Simulation summary

With PBE+D3(BJ), we obtain for a 2D slab of trigonal ordered InSe0.5S0.5 (space group P3m1, #156) (2 layers thick) a mean distance to the nearest neighbour of 2.593 Å, a height between the outermost atoms of 13.48 Å and a mean spacing of the layers of 8.205 Å.